Relaxed structures from a DFT study of the reaction chd* → cyclo[CH2CHCHCHCHCH]* + H* on Ir(111) precovered with 3.1 acac per nm²

They can include metastable forms and reference structures, such as a clean host or a free molecule. Learned potentials proposed many of the starting structures, and made any amorphous part.

A slab (C25H35Ir150O10), relaxed in rev-vdW-DF2 with the first 100 atoms held:
220
Lattice="13.643 0 0 -6.8215 11.8152 0 0 0 30" pbc="T T F"
Ir 1.364 0.788 6
Ir 4.093 0.788 6
Ir 6.821 0.788 6
Ir 9.55 0.788 6
Ir 12.279 0.788 6
Ir 0 3.151 6
Ir 2.729 3.151 6
Ir 5.457 3.151 6
Ir 8.186 3.151 6
Ir 10.914 3.151 6
Ir -1.364 5.514 6
Ir 1.364 5.514 6
Ir 4.093 5.514 6
Ir 6.822 5.514 6
Ir 9.55 5.514 6
Ir -2.729 7.877 6
Ir 0 7.877 6
Ir 2.729 7.877 6
Ir 5.457 7.877 6
Ir 8.186 7.877 6
Ir -4.093 10.24 6
Ir -1.364 10.24 6
Ir 1.364 10.24 6
Ir 4.093 10.24 6
Ir 6.822 10.24 6
Ir 0 0 8.228
Ir 2.729 0 8.228
Ir 5.457 0 8.228
Ir 8.186 0 8.228
Ir 10.914 0 8.228
Ir -1.364 2.363 8.228
Ir 1.364 2.363 8.228
Ir 4.093 2.363 8.228
Ir 6.822 2.363 8.228
Ir 9.55 2.363 8.228
Ir -2.729 4.726 8.228
Ir 0 4.726 8.228
Ir 2.729 4.726 8.228
Ir 5.457 4.726 8.228
Ir 8.186 4.726 8.228
Ir -4.093 7.089 8.228
Ir -1.364 7.089 8.228
Ir 1.364 7.089 8.228
Ir 4.093 7.089 8.228
Ir 6.821 7.089 8.228
Ir -5.457 9.452 8.228
Ir -2.729 9.452 8.228
Ir 0 9.452 8.228
Ir 2.729 9.452 8.228
Ir 5.457 9.452 8.228
Ir 0 1.575 10.456
Ir 2.729 1.575 10.456
Ir 5.457 1.575 10.456
Ir 8.186 1.575 10.456
Ir 10.914 1.575 10.456
Ir -1.364 3.938 10.456
Ir 1.364 3.938 10.456
Ir 4.093 3.938 10.456
Ir 6.822 3.938 10.456
Ir 9.55 3.938 10.456
Ir -2.729 6.301 10.456
Ir 0 6.301 10.456
Ir 2.729 6.301 10.456
Ir 5.457 6.301 10.456
Ir 8.186 6.301 10.456
Ir -4.093 8.665 10.456
Ir -1.364 8.665 10.456
Ir 1.364 8.665 10.456
Ir 4.093 8.665 10.456
Ir 6.821 8.665 10.456
Ir -5.457 11.027 10.456
Ir -2.729 11.027 10.456
Ir 0 11.027 10.456
Ir 2.729 11.027 10.456
Ir 5.457 11.027 10.456
Ir 1.364 0.788 12.684
Ir 4.093 0.788 12.684
Ir 6.821 0.788 12.684
Ir 9.55 0.788 12.684
Ir 12.279 0.788 12.684
Ir 0 3.151 12.684
Ir 2.729 3.151 12.684
Ir 5.457 3.151 12.684
Ir 8.186 3.151 12.684
Ir 10.914 3.151 12.684
Ir -1.364 5.514 12.684
Ir 1.364 5.514 12.684
Ir 4.093 5.514 12.684
Ir 6.822 5.514 12.684
Ir 9.55 5.514 12.684
Ir -2.729 7.877 12.684
Ir 0 7.877 12.684
Ir 2.729 7.877 12.684
Ir 5.457 7.877 12.684
Ir 8.186 7.877 12.684
Ir -4.093 10.24 12.684
Ir -1.364 10.24 12.684
Ir 1.364 10.24 12.684
Ir 4.093 10.24 12.684
Ir 6.822 10.24 12.684
Ir 0.003 0.01 14.944
Ir 8.209 0 14.901
Ir 9.569 2.347 14.898
Ir 1.365 2.367 14.918
Ir 4.094 2.365 14.896
Ir 6.836 2.355 14.874
Ir -0.01 4.707 14.925
Ir 5.43 4.723 14.924
Ir 8.197 4.725 14.91
Ir 10.903 4.724 14.945
Ir -4.099 7.099 14.925
Ir -1.381 7.082 14.899
Ir 1.367 7.085 14.888
Ir 4.092 7.084 14.909
Ir 6.827 7.07 14.936
Ir -2.75 9.436 14.898
Ir -0.006 9.448 14.89
Ir 8.18 9.446 14.902
Ir 2.736 9.466 14.906
Ir 5.463 9.454 14.913
Ir -4.106 11.802 14.891
Ir -1.364 11.81 14.865
Ir 4.12 11.811 14.949
Ir -1.352 2.353 14.96
Ir 2.718 4.736 14.964
Ir 5.504 1.545 17.04
Ir 6.787 3.91 17.029
Ir -0.004 6.349 17.048
Ir 1.334 8.664 17.05
Ir 4.076 8.673 17.048
Ir -2.677 11.031 17.044
Ir 2.781 1.549 17.072
Ir 4.092 3.908 17.128
Ir 9.502 3.918 17.065
Ir -1.405 3.95 17.115
Ir 1.326 4.003 17.11
Ir 5.442 6.303 17.121
Ir 8.197 6.302 17.107
Ir 6.807 8.647 17.098
Ir -1.371 8.681 17.078
Ir -0.012 11.021 17.064
Ir 2.699 10.997 17.117
Ir 5.482 11.013 17.146
Ir -5.41 11.064 17.062
Ir 10.924 1.53 17.17
Ir 0.072 1.631 17.245
Ir 8.177 1.591 17.165
Ir -2.725 6.331 17.18
Ir 2.726 6.358 17.234
Ir -4.11 8.719 17.247
O 9.137 3.552 19.026
O -5.101 10.764 19.026
C 2.488 1.686 19.136
C 8.87 2.194 19.101
O 1.148 3.66 19.097
C 7.197 8.822 19.139
C 10.264 1.481 19.204
C 1.065 2.288 19.176
O -1.466 4.113 19.211
O 5.378 6.144 19.23
O 8.366 6.133 19.205
C -4.989 9.386 19.157
O 2.756 11.012 19.212
O 4.061 3.532 19.254
C -2.857 6.082 19.282
O 5.663 10.706 19.287
C 2.953 6.313 19.375
H 2.474 0.685 19.584
H 2.263 5.513 19.701
H -2.595 7.079 19.698
H 0.422 7.203 19.745
H 7.147 7.851 19.651
C 10.074 0.172 19.829
H 10.914 2.119 19.824
C 3.541 2.495 19.756
C -1.872 5.106 19.848
C 9.399 5.865 19.848
C 6.308 9.784 19.839
C 4.33 6.03 19.893
H 6.938 2.53 19.957
C 2.55 7.619 20.011
H 0.833 8.911 20.115
H 7.549 0.878 20.243
C 7.835 1.938 20.189
H -3.082 9.35 20.18
H -0.768 2.174 20.326
C 1.089 7.861 20.319
H 0.257 0.703 20.39
C 0.26 1.8 20.37
O 3.4 8.429 20.395
C -4.137 9.117 20.392
H -4.225 8.087 20.75
H 4.542 1.04 20.925
C 4.081 2.032 21.08
H -0.187 5.158 21.134
H 8.223 2.264 21.175
C -1.279 5.263 21.225
H -4.473 9.786 21.206
H 0.728 2.177 21.303
C 9.197 5.474 21.288
C 6.195 9.664 21.334
C 3.493 11.812 21.298
C 4.493 5.706 21.352
H 0.954 7.679 21.401
H 4.837 2.721 21.475
H 9.607 4.467 21.451
H 5.46 5.218 21.525
H 8.123 5.462 21.51
H 5.235 9.165 21.543
H 11.317 0.37 21.553
H 3.387 10.755 21.572
H 3.672 5.066 21.704
H -1.532 6.225 21.687
H 7.009 9.057 21.748
H 3.263 1.892 21.804
H 6.182 10.655 21.807
H 9.589 0.605 21.862
H -1.624 4.445 21.877
H 4.455 6.649 21.921
H 9.714 6.168 21.969
